Simulation summary

gaseous RuH(iPr-amd)(CO)2⁻ (doublet, anion of: dicarbonyl(N,N'-diisopropylacetamidinato)hydridoruthenium) was studied in ωB97X-D3(BJ), where its Ru–H interatomic distance (central atom to ligand) equals 1.616 Å, its minimum center–ligand bond length r(Ru–N) equals 2.190 Å, its largest Ru–N separation between centre and ligand equals 2.200 Å, its Ru–C interatomic distance (central atom to ligand) equals 1.840 Å, its C–Ru–C angle equals 96 deg and its smallest angle between Ru–C and Ru–H bonds at the same Ru atom equals 86 deg.
the bimolecular gas-phase exchange RuF₅ + SiH(CH₃)₃ → RuHF₄ + SiF(CH₃)₃ was studied in ωB97X-D3(BJ), where its new Ru–H bond length in the first product equals 1.55 Å, its Mayer bond order of the new Ru-H bond in the first product equals 0.93, its first product's Hirshfeld charge on ruthenium equals 0.88 e, its length of the new silicon–fluorine bond in the second reaction product equals 1.62 Å, its second-product Mayer bond order for the newly created Si–F bond equals 1.07 and its Si Hirshfeld charge (product 2) equals 0.45 e.